DFT results

Task: estimate the DFT-PBEsol result for layered LiRhO2 (+1.6% uniaxial strain along [11-20]) (remark: without LO-TO splitting).
Answer: highest Γ-point phonon frequency 504 cm^-1